Calculated properties

ωB97M-V//ωB97X-D3(BJ) run on gas-phase dissociative electron attachment e⁻ + SnH(OMe)2 → Sn(OMe)2⁻ + H (remark: not checked against measurements) finished: thermochemical threshold energy at 0 K = 0.24 eV
PBE0-D3(BJ)//ωB97X-D3(BJ) run on dissociative electron capture by gaseous Si₂H₅ to give SiH₃SiH⁻ and atomic hydrogen (remark: not checked against measurements) finished: thermochemical threshold energy at 0 K = 1.34 eV
PBE0-D3(BJ)//ωB97X-D3(BJ) run on gas-phase ion-pair formation e⁻ + InBr3(py) → InBr3⁻ + pyridine⁺ + e⁻, py: pyridine (remark: not checked against measurements) finished: thermochemical threshold energy at 0 K = 7.81 eV
ωB97M-V//ωB97X-D3(BJ) run on gas-phase EI fragmentation CF₂CFCF₂ + e⁻ → [CF₂CFCF]⁺ + F + 2e⁻, parent molecule: pentafluoroallyl radical (remark: not checked against measurements) finished: thermochemical threshold energy at 0 K = 13.40 eV
PBE0-D3(BJ)//ωB97X-D3(BJ) run on H⁻ formation from gaseous BiH₂ by electron-induced ion-pair dissociation, leaving BiH⁺ (remark: not checked against measurements) finished: thermochemical threshold energy at 0 K = 9.65 eV
B2GP-PLYP-D3(BJ)//ωB97X-D3(BJ) run on gas-phase EI fragmentation (CF₃)₂CO + e⁻ → [CF₃C(O)CF₂]⁺ + F + 2e⁻, parent molecule: hexafluoroacetone (remark: this method's mean absolute error is over its lab check's limit) finished: thermochemical threshold energy at 0 K = 14.19 eV
CCSD(T)//ωB97X-D3(BJ) run on gas-phase electron-impact dissociative ionization TaCl₄ + e⁻ → Cl⁺ + TaCl₃ + 2e⁻ (remark: not checked against measurements; a ground state's spin is unsure) finished: thermochemical threshold energy at 0 K = 17.16 eV
r²SCAN-D4//ωB97X-D3(BJ) run on the gas-phase dissociative electron attachment e⁻ + SeOF → SeF + O⁻ (remark: not checked against measurements) finished: thermochemical threshold energy at 0 K = 3.13 eV
B2GP-PLYP-D3(BJ)//ωB97X-D3(BJ) run on the gas-phase dissociative electron attachment e⁻ + BCl3(SMe2) → BCl3⁻ + Me2S (remark: not checked against measurements) finished: thermochemical threshold energy at 0 K = 0.21 eV
ωB97M-V//ωB97X-D3(BJ) run on gas-phase dissociative electron attachment e⁻ + SnMe3(NMe2) → SnMe2(NMe2)⁻ + CH3 (remark: not checked against measurements) finished: thermochemical threshold energy at 0 K = 1.12 eV
PBE0-D3(BJ)//ωB97X-D3(BJ) run on dissociative electron attachment to gas-phase SnCl(NH₂) yielding Cl⁻ and Sn(NH₂) (remark: not checked against measurements) finished: thermochemical threshold energy at 0 K = 0.57 eV
r²SCAN-D4//ωB97X-D3(BJ) run on gas-phase dissociative electron attachment e⁻ + GaMe2(dmp) → GaMe(dmp)⁻ + CH3, dmp: 3-dimethylaminopropyl (remark: not checked against measurements) finished: thermochemical threshold energy at 0 K = 2.65 eV